formula  space group  system  theory  remark  surface energy σ [J/m2]
D022 TaPd3  I4/mmm  (100) surface, 3.9 Å film  SevenNet-0 (machine-learned potential)  -  1.50
TiSe  Pnma  (100) surface, 12.8 Å film  PET-OMAD-S (machine-learned potential)  doubtful: the cells may differ in a second way, such as a distortion that only some of them made, so their differences needn't come from the stated change  1.47